- amorphous In-Ga-Zn oxide (In:Ga:Zn = 2:1:3), O atom (bonded to 2 In and 2 Zn; 3.63 Å from the defect) at interstitial H (charge +1; as a hydroxyl; nearest metals Zn at 2.5 Å, Zn at 2.5 Å, Zn at 2.6 Å, In at 2.7 Å and In at 3.2 Å): HSE06 on r2SCAN geometries (remark: such values missed their lab check; a learned potential made the glass; includes a lasting rearrangement of the glass) quadrupole coupling C_Q of ¹⁷O -3.31 MHz
- a-InGaZnO4 cooled at a rate of 270 × 10¹² K/s, O atom (bonded to 1 In and 3 Zn; 2.69 Å from the defect) at an O vacancy with one H 2.3 Å away (charge -1; as H on metal; the missing O was bonded to 2 In and 2 Zn; the metals nearest to the vacant site are Zn at 1.6 Å, In at 1.8 Å, Zn at 1.9 Å, In at 2.3 Å and Ga at 3.4 Å): LAK on r2SCAN geometries (remark: such values missed their lab check; a learned potential made the glass; it may ionize in a larger cell; metals trap two of the electrons, and in HSE06 such forms are almost never as stable as charge +1) quadrupole coupling C_Q of ¹⁷O 2.00 MHz
- In-Ga-Zn oxide (amorphous, 1:4:1 metal atomic ratio), O atom (bonded to 1 In, 1 Ga and 1 Zn at 1.84 to 2.04 Å), undefected host, quenched structure no. 4: LAK on r2SCAN geometries (remark: such values missed their lab check; a learned potential made the glass) quadrupole coupling C_Q of ¹⁷O 5.34 MHz
- In-Ga-Zn oxide (amorphous, 3:1:1 metal atomic ratio), O atom (bonded to 2 In and 1 Zn; 2.84 Å from the defect) at interstitial H (charge -1; as a hydroxyl; nearest metals Zn at 2.5 Å, Ga at 2.7 Å, In at 2.7 Å, Zn at 2.7 Å and In at 2.9 Å): r2SCAN meta-GGA (remark: such values missed their lab check; a learned potential made the glass; it may ionize in a larger cell; metals trap two of the electrons, and in HSE06 such forms are almost never as stable as charge +1) quadrupole coupling C_Q of ¹⁷O 4.52 MHz, field-gradient asymmetry η 0.51